dicesium uranium hexabromide (Cs2UBr6) [Fm-3m]
functional: HSE06
calculated smallest valence-to-conduction band separation at the same k-point: 3.10 eV

Nd4Si2O7Se3 [I4_1/amd]
functional: HSE06
remark: 4f levels left out
calculated smallest valence-to-conduction band separation at the same k-point: 3.26 eV

Cs6H3Br2Cl [C2/m]
functional: HSE06
calculated smallest valence-to-conduction band separation at the same k-point: 4.16 eV
calculated SOC-corrected band gap: 4.09 eV

Cs4KPu3O12 [I4/m]
functional: r2SCAN+U
calculated smallest valence-to-conduction band separation at the same k-point: 1.26 eV
calculated SOC-corrected band gap: 0.92 eV

C4H10Cl3N2O2U [P-1]
functional: HSE06
calculated smallest valence-to-conduction band separation at the same k-point: 3.09 eV

Hf2ON2 [P1]
functional: HSE06
calculated smallest valence-to-conduction band separation at the same k-point: 3.12 eV
calculated SOC-corrected band gap: 3.00 eV
calculated minimum direct band gap with spin-orbit coupling: 3.12 eV

InSnAsSe [P3m1]
functional: HSE06
calculated smallest valence-to-conduction band separation at the same k-point: 0.61 eV
calculated SOC-corrected band gap: 0.47 eV
calculated minimum direct band gap with spin-orbit coupling: 0.59 eV

Tl2SeCl6 [Fm-3m]
functional: HSE06
calculated smallest valence-to-conduction band separation at the same k-point: 3.28 eV
calculated SOC-corrected band gap: 3.03 eV
calculated minimum direct band gap with spin-orbit coupling: 3.26 eV